We ran PET-OMat-S (machine-learned potential) on Mn2SeTe [P-6m2] and found that its lowest ω_opt(Γ) (< 0 if imaginary) is 108.6 1/cm. When TaMo2ReS8 [Pmm2, orthorhombic] ((010) plane strained biaxially by -1%) is calculated with r²SCAN+D3(BJ), the DOS near EF (about ±0.4 eV) is 0.379 states/eV per atom, the strain-induced change in total energy is 3.236 meV atom⁻¹ and the ⟨σ∥⟩ (tension positive) is -2.728 GPa. We ran vdW-DF-C09 on a two-dimensional (2D) nanosheet of InSe (indium monoselenide) (strained +1.2% along both in-plane axes) (remark: doubtful) and found that its reciprocal of the direction-averaged inverse hole effective mass is 3.791 m_0. We ran DFT-PBEsol on rock-salt zirconium nitride (remark: without LO-TO splitting) and found that its ω_max(Γ) is 501 1/cm. We ran DFT-PBE on In3Al2As2Sb3 [R3m, rhombohedral] ((0001) plane strained biaxially by -2%) and found that its strain-induced change in total energy is 7.789 meV atom⁻¹ and its ⟨σ∥⟩ (tension positive) is -2.055 GPa. When Ge2Ga2Te5 [P-3m1, trigonal] ((0001) plane strained biaxially by +2%) is calculated with rev-vdW-DF2, the a is 4.204 Å, the length of lattice vector c is 16.18 Å, the mass density is 6.188 g/cm^3, the average distance from each atom to its closest neighbor is 2.865 Å, the shortest Ga nearest-neighbour distance is 2.775 Å and the longest center-to-vertex distance in the Ga coordination polyhedron is 3.108 Å. When WMo2N3 [Cmc2_1, orthorhombic] is calculated with DFT-r2SCAN, the longest center-to-vertex distance in the N coordination polyhedron is 2.199 Å. We ran revPBE on AgAu3O2 [R-3m, rhombohedral] ((0001) plane strained biaxially by +0.75%) and found that its reciprocal of the direction-averaged inverse hole effective mass is 0.450 m_0, its strain-induced change in total energy is 0.578 meV atom⁻¹ and its ⟨σ∥⟩ (tension positive) is 0.583 GPa.